Q: What does LAK on r2SCAN geometries give for an O atom (bonded to 3 In and 1 Ga; 3.31 Å from the defect) at interstitial H (charge -1; as H on metal; nearest metals Zn at 1.7 Å, Zn at 1.9 Å, In at 2.3 Å, Ga at 2.4 Å and Zn at 3.1 Å) in amorphous InGaZnO_x (In/Ga/Zn molar ratio 5/1/3) (remark: such values missed their lab check; a learned potential made the glass; usually not the lowest form at this charge)?
A: The ¹⁷O quadrupolar coupling constant C_Q is 4.50 MHz.

Q: What does ωB97M-V//ωB97X-D3(BJ) give for an intermediate of the gas-phase ligand exchange Ti(CH3)2Cp2 + AlH3 → TiH(CH3)2Cp + AlH2Cp (singlet, with both the old and the new bonds) (remark: not checked against measurements)?
A: The enthalpy relative to the separated reactants at 298 K is -4.3 kJ mol⁻¹.